Calculated properties

wurtzite ZnO alloyed with Mg at 66.7% of the cation sites (cell and ions relaxed to zero stress, single Mg32Zn16O48 SQS cell) was studied in HSE (remark: not checked against measurements), where its longitudinal sound speed along c at open circuit equals 7.39 km/s. The Ge knock-on in cubic ordered Si0.5Ge0.5 [F-43m, No. 216] (PKA coordinated by 4 Si, 144-atom supercell, 0 K, recoil direction [-0.2 -1 -0.57], 29° from the direction to a bonded neighbor, impact parameter 1.2 Å with the Si atom 2.1 Å ahead, single trajectory, PKA energy 22.6 eV) was studied in r2SCAN molecular dynamics, where its distance of the struck atom from its site (at 58.34 fs) equals 2.88 Å, its distance of the struck atom from its site (at 88.66 fs) equals 3.39 Å, its distance of the struck atom from its site (at 133.68 fs) equals 3.64 Å, its distance of the struck atom from its site (at 198.27 fs) equals 3.54 Å, its distance of the struck atom from its site (at 295.5 fs) equals 1.97 Å and its distance of the struck atom from its site (at 444.08 fs) equals 0.99 Å. Within r²SCAN, an added Mo atom in a-Mo2C (starting positions at the largest voids, after relaxation, mean over sites) (remark: this method missed its lab check; a learned potential made the glass; other atoms move most in some hops; single hops understate the barrier to diffusion) is found to have a barrier of the easiest single hop of 2.57 eV and a solution energy at the easiest hop's saddle (against bulk Mo) of 3.56 eV. Within TASK, a Ge vacancy near the interface of pseudomorphic Si0.75Ge0.25 on Si(001) (0.7 Å into the Si0.75Ge0.25 from interface 1, at a site bonded to 4 Si) (remark: one site in one model; shallow levels aren't counted; the defect moves or rebonds away from this site; a nearby site is lower; a lower state of another sort isn't counted) is found to have a stable charge with the Fermi level at the VBM of Si0.75Ge0.25 of 0.00 e and a stable charge with the Fermi level at the CBM of Si0.75Ge0.25 of -2 e. Within HSE06 ΔSCF on r2SCAN+rVV10 geometries, a surface N atom (bonded to 4 Al; 2.5 Å below the surface's top heavy atom; one of 6 alike) of AlN(10-10), with one F on each top Al and one H on each top N (remark: its lab check passed, but had no case like this) is found to have a core-level N 1s binding energy (from the vacuum level, calibrated to one measured line) of 403.68 eV and a core-level N 1s binding-energy shift (relative to the substrate's own line) of 0.11 eV. Within r²SCAN, an O atom (bonded to 1 Ga and 2 Zn at 1.77 to 1.90 Å) in amorphous InGaZnO4 of low density (4.75 g/cm³) (defect-free, quenched sample 3) (remark: such values missed their lab check; a learned potential made the glass) is found to have a quadrupole coupling C_Q of ¹⁷O of 4.75 MHz and a field-gradient asymmetry η of 0.55. The ligand transfer F* + TiCl4 → Cl* + TiFCl3, which hands Cl to a top Ti atom (originally bonded to 4 O and 2 F) on fluorinated anatase TiO2(101), with 10.3 F per nm² (1.16 nm² slab cell) was studied in rev-vdW-DF2//r2SCAN+rVV10 (remark: r2SCAN+rVV10 missed its lab check on barriers; a lower path may exist), where its activation barrier (from the adsorbed state) equals 0.81 eV, its transition-state energy (relative to the separated reactants) equals 0.52 eV, its reverse barrier (from the adsorbed products) equals 0.81 eV and its overall barrier (largest rise from any state to a later one, desorption included) equals 0.81 eV. interstitial H in amorphous In-Ga-Zn oxide (In:Ga:Zn = 2:1:3) (162-atom sample no. 5) was studied in HISS (remark: a learned potential made the glass; not checked against measurements), where its transition level below conduction band (+1/-1, between each charge's most stable site, counting only the hydride at -1) equals -0.61 eV and its transition level below conduction band (+1/-1, between each charge's most stable site) equals -0.61 eV. Within r2SCAN on r2SCAN+rVV10 geometries, the Y_Hf point defect in Pca21-HfO2, located at the 90° domain wall (head-to-tail configuration, wall plane (011)) (twinning by the b/c axis swap (a,c,b), defect in charge state -1 located at (0.5, 0.5, 0) in the cell of the nonpolar parent structure, one per 74 Å² of twin wall) (remark: not checked against measurements; the periodic cell distorts the wall's potential step; uncorrected for its images' field, which can attract the wall) is found to have a size of its energy difference between the two domains of 0.025 eV. an M-phase (P21/c) ZrO2 (111) film with 5 layers of metal ions and vacuum on both sides (49 Å² surface cell, 6 H2O added to each of the top and bottom faces) was studied in r2SCAN+rVV10 (remark: not checked against measurements), where its energy relative to the bulk monoclinic (P21/c) phase and free H2O at 0 K equals -207.9 meV per cation. gaseous Si(nPr)(OMe)⁻ (doublet, anion of: methoxo(propyl)silicon) was studied in ωB97X-D3(BJ), where its Si-C distance (center to ligand) equals 1.950 Å, its Si-O distance equals 1.752 Å and its C-Si-O angle equals 93 degrees. Within DD-r2SCAN, F on O's site next to N on O's site in bixbyite In2O3 [Ia-3] (in its lowest form at each charge) (remark: the pair may not be bound; not checked against measurements) is found to have a relaxation volume (charge +2, Fermi level at the valence band top) of 5.0 Å³, a relaxation volume (charge +2, Fermi level at the conduction band bottom) of 16.4 Å³, a slope of the formation energy with tensile biaxial strain in the (001) plane (charge +2, Fermi level at the valence band top, minimum over orientations) of -129 meV/%, a slope of the formation energy with tensile biaxial strain in the (001) plane (charge +2, Fermi level at the valence band top, maximum over orientations) of 72 meV/%, a slope of the formation energy with tensile strain under uniaxial stress along [110] (charge +2, Fermi level at the valence band top, minimum over orientations) of -69 meV/% and a slope of the formation energy with tensile strain under uniaxial stress along [110] (charge +2, Fermi level at the valence band top, maximum over orientations) of 58 meV/%.